{"compound": "a-GaZnO (Ga:Zn = 5:1)", "system": "Ga atom (bonded to 4 O; 3.38 Å from the defect) at an O vacancy holding one H (charge +1; as H on metal; the missing O was bonded to 3 Ga; nearest metals Ga at 1.9 Å, Ga at 2.0 Å, Ga at 2.3 Å, Ga at 3.4 Å and Ga at 3.4 Å)", "method": "HSE06 on r2SCAN geometries", "remark": "such values missed their lab check; a learned potential made the glass", "C_Q(⁷¹Ga) [MHz]": 17.3}